Task: estimate the r²SCAN result for PrPS (space group Pnma).
Answer: density ρ 4.99 g/cc and signed distance to the hull of all other phases (positive above) -59 meV per atom

Task: estimate the r²SCAN result for FeCeGe<sub>3</sub> (space group I4mm, No. 107).
Answer: maximum magnetic moment on an individual atom 1.44 Bohr magnetons, magnetisation μ<sub>0M</sub> 0.01 T and absolute value of the spin polarization at E<sub>F</sub> 34 %

Q: What does VASP (PBEsol with hybrid band edges) give for CuI:S (10% CuBr, [S] = 10^18 cm⁻³, growth temperature 180 °C, anion share 1)?
A: The log₁₀(p/cm⁻³) is 18.78, the acceptor transition level relative to the VBM is 0.354 eV, the log₁₀(compensating charge density/cm⁻³) is 17.72, the log₁₀(solubility/cm⁻³) is 17.51 and the supersaturation in energy terms is 0.0223 eV.

Task: estimate the r²SCAN+rVV10 result for cesium tetrachloropalladate(II) (space group P4/mmm, No. 123).
Answer: formation energy per atom -1.69 eV atom⁻¹

Q: What does r²SCAN give for a (10-12)-oriented Ir<sub>3</sub>Lu<sub>5</sub> surface (space group P6<sub>3</sub>/mcm, No. 193)?
A: The surface formation energy is 1.16 J/m².

Task: estimate the r²SCAN result for Ni<sub>5</sub>Fe<sub>2</sub>Si (space group P4/mmm, No. 123).
Answer: maximum magnetic moment on an individual atom 3.05 Bohr magnetons, magnetisation μ<sub>0M</sub> 1.07 T, absolute value of the spin polarization at E<sub>F</sub> 50 % and E(lowest non-FM order) − E(FM) 8 meV per magnetic atom

Task: estimate the r²SCAN result for YThN2 (space group I41/amd).
Answer: density ρ 9.02 g/cc, signed distance to the hull of all other phases (positive above) 24 meV per atom, E<sub>coh</sub> 6.73 eV atom⁻¹ and D(E<sub>F</sub>) 0.27 per eV per atom

Q: What does r²SCAN give for a (010)-oriented NiLa<sub>4</sub>N surface (space group Cmc2<sub>1</sub>, No. 36)?
A: The surface formation energy is 0.63 J/m².